Simulation summary

At the HSE06 level, neutral Cu on the Zn site (Cu<sub>Zn</sub>) (site 1 of 2) in tetragonal AgCuZn<sub>2</sub> (I-4m2, tetragonal) (36-atom cell) shows a density of states within about 0.4 eV of the Fermi energy of 0.202 states/eV per atom.